* BN (space group F-43m), struck N lattice atom, bonded to 4 B, 184-atom cell at 0 K, kicked along [-0.2 -1 -0.57], 29° from pointing at a bonded neighbour, on a line that passes 0.8 Å from the B atom 1.4 Å ahead, one trajectory after a recoil of 35.7 eV: r²SCAN molecular dynamics time of maximum potential energy 27.9 fs, distance of the primary knock-on atom (PKA) from its initial position when the potential energy is highest 2.43 Å, d_min(B–B) reached in the cell 1.72 Å, minimum B–N pair separation r_min attained in the simulation box 1.03 Å, d_min(N–N) reached in the cell 1.17 Å